ωB97M-V/SMD//B3LYP-D4 predicts that the second TS of hydrolytic Si–Ge bond scission by H2O in aqueous Si(GeH3)(SiH3)(OH)-GeH3 (a molecular model of SiGe) (3 further explicit waters, in pure water, direct path with no adduct; at this point: 2 H transfers) has a central Si atomic charge (IAO) of 1.10 e and an IAO charge on the leaving Ge of -0.11 e.